Simulation summary

* h-yttrium indium oxide, Ru substitutional on In (RuIn), 1-in-6 replacement: TASK net spin magnetisation per cell 3 μB, largest on-site spin moment 2.410 μB
* Sc2S3 (C2/c), neutral Sc vacancy (site 1 of 2), 30-atom cell: DFT (PBEsol) (remark: doubtful) net spin magnetisation per cell 0.185 μB, largest on-site spin moment 0.033 μB
* tetragonal nickel tantalate (NiTa2O6) (P42/mnm, No. 136), In substitutional on Ta (InTa), 1-in-8 replacement: DFT (LDA) net spin magnetisation per cell 5.977 μB, largest on-site spin moment 1.477 μB
* scheelite-type lutetium orthovanadate (I41/a, No. 88), Ta substitutional on Lu (Ta_Lu), 1-in-4 replacement: PBEsol+SOC net spin magnetisation per cell 1.988 μB, largest on-site spin moment 0.795 μB, largest orbital moment magnitude on any atom 0.014 μB